With r2SCAN meta-GGA, we obtain for a neutral Au antisite on the Sc site in MgScAu2Si2 (magnesium scandium gold silicide) (P-6m2, no. 187) (simulation box of 24 atoms) a mean outward relaxation of the nearest neighbours around the defect of 0.026 Å and a largest atomic shift in the host crystal of 0.706 Å.